First-principles data

r2SCAN meta-GGA predicts that CMo₂N₃Zr₂ (Cmmm, No. 65) has a V/N of 11.3 Å^3/atom.